Calculated properties

- Lu2Te3 (space group Fddd): self-consistent phonons (a learned potential corrected by r2SCAN+rVV10, on DFT's structure as the potential relaxed it when warm) SCPH volume V at T = 600 K with an interatomic potential corrected to the r2SCAN level 33.16 Å3/atom, σ^A (600 K, SCPH, r²SCAN+rVV10-corrected ML potential) 0.29